Simulation summary

With PBEsol+D3, we obtain for delafossite CuInO2 in R-3m (+1.6% biaxial strain in the (11-20) plane, other dimensions held) a lowest q = 0 optical phonon frequency ν$_{opt}$ (minus sign if imaginary) of 115.5 cm^-1.

Calculations on LuGe$_{2}$TaO$_{6}$ in P4/mmm with GGA-PBE yield a computed minimum direct band gap of 0.162 eV.

With revPBE, we obtain for Sr$_{2}$ScS$_{3}$F in I4mm (at p = 1.5 GPa) (remark: doubtful) a m$_{h}$* (harmonic average over directions) of 0.600 m_0.

Calculations on MoFe$_{2}$Al in Fm-3m with SevenNet-0 (machine-learned potential) (remark: not the ground state) yield a mean atomic volume of 12.5 Å³/atom.